We ran SevenNet-l3i5 (machine-learned potential) on MnP-type palladium monogermanide (010) (No. 62) (7.1 Å slab) and found that its surface energy is 0.79 J/m².
When the (10-11) surface of Sn4P3 (R-3m) (10.4 Å film) is calculated with PBE+D3, the work function is 4.50 eV.